{"formula": "RbK₃Th₂Te₆", "sg": "C2/m", "xc": "r2SCAN+rVV10", "formation energy [eV atom⁻¹]": -1.43}
{"formula": "Co3IrSe8", "sg": "C2/m", "xc": "r2SCAN+rVV10", "electronic DOS at the Fermi energy [per eV per atom]": 0.65}
{"formula": "C₇H₇MgNO₆", "sg": "C2/c", "xc": "r2SCAN+rVV10", "energy above the convex hull [meV atom⁻¹]": 145, "E_coh per atom [eV atom⁻¹]": 5.12, "ρ [g cm⁻³]": 1.87}
{"formula": "Zr₄PdGa", "sg": "I422", "xc": "DFT (r2SCAN)", "average net Bader charge per Zr atom [e]": 0.76, "average net Bader charge per Pd atom [e]": -1.67, "average net Bader charge per Ga atom [e]": -1.37}
{"formula": "Ba₆Au₂NS", "sg": "P2₁/c", "xc": "r2SCAN+rVV10", "N(EF) with SOC [per eV per atom]": 0.75}
{"formula": "FeSeS", "sg": "P2/m", "xc": "DFT (r2SCAN)", "elastic tensor component C46 [GPa]": -1.2}
{"formula": "Sr₂Pd₃Zn₆", "sg": "P-62m", "xc": "DFT (r2SCAN)", "calculated band-gap energy [eV]": 0.00}
{"formula": "Tl₂RuCl₄F₂", "sg": "C2/m", "xc": "r2SCAN+rVV10", "conduction-band effective mass along b [m_0]": 8.5, "electron effective mass at 22° from [101] [m_0]": 10}
{"formula": "Pd2CuAs", "sg": "Fm-3m", "xc": "DFT (r2SCAN)", "Pd 4d partial density of states at the Fermi level per eV per Pd atom": 0.32, "Cu 3d partial density of states at the Fermi level per eV per Cu atom": 0.12, "As 4s partial density of states at the Fermi level per eV per As atom": 0.048, "As 4p partial density of states at the Fermi level per eV per As atom": 0.49}
{"formula": "Ba₅ScTi₄O₁₅", "sg": "Cm", "xc": "DFT (r2SCAN)", "average net Bader charge per Ba atom [e]": 1.58, "average net Bader charge per Sc atom [e]": 2.08, "average net Bader charge per Ti atom [e]": 2.30, "average net Bader charge per O atom [e]": -1.28}
{"formula": "PbCu(HF₂)F₄", "sg": "P-1", "xc": "DFT (r2SCAN)", "nearest-neighbour bond length d(H–F) [Å]": 1.15, "nearest-neighbour bond length d(Cu–F) [Å]": 1.76, "nearest-neighbour bond length d(Pb–F) [Å]": 2.48}
{"formula": "Ba₂CaO₂I₂", "sg": "I4/mmm", "xc": "r2SCAN+rVV10 shifted to the HSE06 gap", "refractive index at 589 nm (E ⊥ c)": 2.03, "refractive index for 589 nm light polarised parallel to the c-axis": 2.05}